K2CsF3 (space group P-3m1, trigonal) by GW (G0W0 from r2SCAN) → calculated bandgap 9.3 eV
PbB2HfO6 (space group R-3, rhombohedral) by LAK → calculated bandgap 4.8 eV